slab model of the tetragonal HfO2 (101) surface (P42/nmc, free-standing, 5 cation layers), indexed on a 3.6 × 3.6 × 5.2 Å cell, with 2 × (O replaced by NH) on each face per 45 Å² cell / one-shot HSE06 on r2SCAN+rVV10 orbitals and geometries (remark: not checked against measurements; the bare film is only metastable; it may have no barrier to the lower form; only metastable) / substitution energy relative to the clean slab, per O replaced by NH, with NH3 as reactant and H2O as by-product (negative if exothermic) 0.901 eV